Calculated properties

non-crystalline Ta2O5 carrying 4.7 OH per nm² of surface, surface O atom (bonded to H and Ta, and to Hf of the adsorbate; 0.9 Å below the adsorbate-free surface's top heavy atom) beside the adsorbed product of the step O-H* + O-Hf(NEtMe)3* → (O)2Hf(NEtMe)2* + HNEtMe (earlier: Hf(NEtMe)4 binds at O-H and loses NEtMe as HNEtMe), areal coverage of 0.79 per square nanometer | r²SCAN ΔSCF on r²SCAN+rVV10 geometries (remark: its lab check passed, but had no case like this; one small patch, and a learned potential made the glass; the surface is metastable, as it has a lower form; the product may have lower forms) | O 1s binding energy (referenced to the vacuum level of the adsorbate-free surface, calibrated to one measured line): 536.69 eV | binding energy offset of the oxygen 1s photoemission peak from the substrate's own peak: 1.46 eV | initial-state contribution to the O 1s core-level shift relative to the substrate peak: 0.35 eV | screening component of the substrate-referenced oxygen 1s binding-energy shift: 1.11 eV
amorphous Al2O3 with 7.2 F atoms/nm², O atom (bonded to C and Al, and to Al of the surface) of intact adsorbed AlMe2(OiPr), areal coverage of 0.90 per square nanometer | r²SCAN ΔSCF on r²SCAN+rVV10 geometries (remark: its lab check passed, but had no case like this; one small patch, and a learned potential made the glass; the surface is metastable, as it has a lower form; a bond of the surface opens) | O 1s binding energy (referenced to the vacuum level of the adsorbate-free surface, calibrated to one measured line): 538.42 eV | binding energy offset of the oxygen 1s photoemission peak from the substrate's own peak: 0.70 eV | initial-state contribution to the O 1s core-level shift relative to the substrate peak: 0.37 eV | screening component of the substrate-referenced oxygen 1s binding-energy shift: 0.33 eV
bare wurtzite ZnO(10-10), surface O atom (bonded to 4 Zn; 0.1 Å below the adsorbate-free surface's top heavy atom) beside the adsorbed product of the step WF6 → WF5* + F*, coverage 0.75 per nm² | PBEsol ΔSCF on r²SCAN+rVV10 geometries (remark: its lab check passed, but had no case like this; the product may have lower forms) | O 1s binding energy (referenced to the vacuum level of the adsorbate-free surface, calibrated to one measured line): 535.28 eV | binding energy offset of the oxygen 1s photoemission peak from the substrate's own peak: -0.34 eV
clean amorphous HfO2 surface, O atom (in C5H7O2; bonded to C, and to Hf of the surface; one of 2 alike) of reacted acetylacetone (enol) (split into C5H7O2 (on Hf) and H (on O)), areal coverage of 0.84 per square nanometer | PBEsol ΔSCF on r²SCAN+rVV10 geometries (remark: its lab check passed, but had no case like this; one small patch, and a learned potential made the glass; other products may be lower) | O 1s binding energy (referenced to the vacuum level of the adsorbate-free surface, calibrated to one measured line): 537.65 eV | binding energy offset of the oxygen 1s photoemission peak from the substrate's own peak: 1.87 eV
clean Cu2O(111) slab, surface O atom (bonded to 3 Cu, and to Hf of the adsorbate; 0.1 Å above the adsorbate-free surface's top heavy atom) beside intact adsorbed HfCp(NMe2)3, areal coverage of 0.81 per square nanometer | PBEsol ΔSCF on r²SCAN+rVV10 geometries (remark: its lab check passed, but had no case like this; another termination may be more stable; the surface is metastable, as it has a lower form; partly dissociated, with a bond stretched by over 18%) | O 1s binding energy (referenced to the vacuum level of the adsorbate-free surface, calibrated to one measured line): 536.30 eV | binding energy offset of the oxygen 1s photoemission peak from the substrate's own peak: 0.29 eV
α-cristobalite SiO2 (101) with silanol number αOH = 4.9 nm⁻² (single silanols), O atom (in CoHO2; bonded to H and O) of the adsorbed product of the step O-Co(C5H5)* + H2O2 → O-Co(OOH)* + CpH (earlier: CoCp2 binds at O-H and loses Cp as CpH), areal coverage of 0.61 per square nanometer | PBEsol ΔSCF on r²SCAN+rVV10 geometries (remark: its lab check passed, but had no case like this; the product may have lower forms) | O 1s binding energy (referenced to the vacuum level of the adsorbate-free surface, calibrated to one measured line): 538.29 eV | binding energy offset of the oxygen 1s photoemission peak from the substrate's own peak: 0.35 eV
amorphous InGaZnO4 with 6.9 OH per nm², surface O atom (bonded to Ga and Zn, and to Sn of the adsorbate; 0.8 Å below the adsorbate-free surface's top heavy atom) beside the adsorbed product of the step O-SnBr3* + H2O → O-SnBr2(OH)* + HBr (earlier: SnBr4 binds at O-H and loses Br as HBr), coverage 0.86 per nm² | PBEsol ΔSCF on r²SCAN+rVV10 geometries (remark: its lab check passed, but had no case like this; one small patch, and a learned potential made the glass; the surface is metastable, as it has a lower form; the product may have lower forms) | O 1s binding energy (referenced to the vacuum level of the adsorbate-free surface, calibrated to one measured line): 535.42 eV | binding energy offset of the oxygen 1s photoemission peak from the substrate's own peak: 0.77 eV
TiN(111) with a mixed O/OH termination (O:OH = 2:1) filling all sites of the next N layer, surface O atom (bonded to 3 Ti, and to Hf of the adsorbate; 0.2 Å above the adsorbate-free surface's top heavy atom) beside reacted Hf(NMe2)4 (turned into C8H27HfN4 (with H3 from the slab, on O)), areal coverage of 0.62 per square nanometer | r²SCAN ΔSCF on r²SCAN+rVV10 geometries (remark: its lab check passed, but had no case like this; an idealized termination; other products may be lower; the hole is probably overscreened in this small cell) | O 1s core-level binding energy relative to EF (calibrated against one experimental peak): 531.38 eV
hydroxyl-covered anatase TiO2(001) with a terminal OH density of 4.7 × 10¹⁴ cm⁻², surface O atom (bonded to 2 Ti, and to Hf of the adsorbate; 1.3 Å below the adsorbate-free surface's top heavy atom; one of 2 alike) beside intact adsorbed HfBr4, areal coverage of 0.78 per square nanometer | PBEsol ΔSCF on r²SCAN+rVV10 geometries (remark: its lab check passed, but had no case like this; the real surface's full reconstruction is left out) | O 1s binding energy (referenced to the vacuum level of the adsorbate-free surface, calibrated to one measured line): 535.52 eV | binding energy offset of the oxygen 1s photoemission peak from the substrate's own peak: -0.16 eV
adsorbate-free hexagonal La2O3(0001), surface O atom (bonded to 4 La; 1.3 Å below the adsorbate-free surface's top heavy atom; one of 2 alike) beside reacted Si2Cl6 (split into Cl4Si2 (on La and O) and 2 × Cl (on La)), areal coverage of 0.83 per square nanometer | HSE06 ΔSCF on r²SCAN+rVV10 geometries (remark: its lab check passed, but had no case like this; other products may be lower; a little less sure, as it converged slowly) | O 1s binding energy (referenced to the vacuum level of the adsorbate-free surface, calibrated to one measured line): 532.91 eV
Ru(0001), with a quarter layer of O in hcp hollows (2×2), surface O atom (bonded to 3 Ru, and to Hf of the adsorbate; 0.1 Å above the adsorbate-free surface's top heavy atom) beside intact adsorbed Hf(OtBu)4, coverage 0.57 per nm² | r²SCAN ΔSCF on r²SCAN+rVV10 geometries (remark: its lab check passed, but had no case like this; a bond of the surface opens) | O 1s core-level binding energy relative to EF (calibrated against one experimental peak): 530.55 eV
bixbyite (Ia-3) Y2O3 with a hydroxylated (111) face carrying bridging OH at an areal density of 3.1 nm⁻², surface O atom (bonded to H and Y, and to Al of the adsorbate; 1.0 Å above the adsorbate-free surface's top heavy atom) beside the adsorbed product of the step O-H* + AlMe3 → O-AlMe2* + CH4, areal coverage of 0.52 per square nanometer | r²SCAN ΔSCF on r²SCAN+rVV10 geometries (remark: its lab check passed, but had no case like this; the product may have lower forms) | O 1s binding energy (referenced to the vacuum level of the adsorbate-free surface, calibrated to one measured line): 536.04 eV | binding energy offset of the oxygen 1s photoemission peak from the substrate's own peak: 3.15 eV | initial-state contribution to the O 1s core-level shift relative to the substrate peak: 1.43 eV | screening component of the substrate-referenced oxygen 1s binding-energy shift: 1.72 eV